{"formula": "monoclinic Ti8Nb2CrSb5", "sg": "No. 5", "case": "Sn_Sb (next to 2 Nb and 8 Ti), 1 out of 10", "xc": "r²SCAN", "average DOS within approximately ±0.4 eV of the Fermi level [states/eV per atom]": 0.827}
{"formula": "2H-niobium diselenide", "case": "P_Se, 1 out of 36", "xc": "r²SCAN+D3(BJ)", "remark": "doubtful: the cells may differ in a second way, such as a distortion that only some of them made, so their differences needn't come from the stated change", "average DOS within approximately ±0.4 eV of the Fermi level [states/eV per atom]": 0.571}
{"formula": "trigonal TaMoS2Se2", "sg": "No. 156", "xc": "HSE06+D3(BJ)", "average DOS within approximately ±0.4 eV of the Fermi level [states/eV per atom]": 0.290}
{"formula": "tetragonal Cu3SiTe4", "sg": "No. 121", "case": "Li_Cu (site 2 of 2), 1 out of 12", "xc": "GGA-PBEsol", "average DOS within approximately ±0.4 eV of the Fermi level [states/eV per atom]": 0.429}
{"formula": "monoclinic Y6SiTe3S2", "sg": "No. 12", "xc": "HSE", "average DOS within approximately ±0.4 eV of the Fermi level [states/eV per atom]": 0.319}
{"formula": "Nb", "sg": "Im-3m", "case": "Fe substituting for Nb, 1 in 32", "xc": "DFT-LDA", "average DOS within approximately ±0.4 eV of the Fermi level [states/eV per atom]": 1.338}
{"formula": "monoclinic Sc4AlSeS2", "sg": "No. 10", "xc": "r²SCAN+SOC", "average DOS within approximately ±0.4 eV of the Fermi level [states/eV per atom]": 0.406}
{"formula": "hexagonal HfCo2Ga", "sg": "No. 194", "case": "V_Co^×, supercell of 32 atoms", "xc": "GGA-PBEsol", "average DOS within approximately ±0.4 eV of the Fermi level [states/eV per atom]": 1.078, "electron spin polarization in an energy window around EF [%]": -0.95, "total spin moment ms of the cell [Bohr magnetons]": 0.299, "maximum site-projected spin moment [Bohr magnetons]": 0.443}